- bixbyite-type uranium sesquinitride: DFT (r2SCAN) density of states at the Fermi level with spin-orbit coupling 0.74 per eV per atom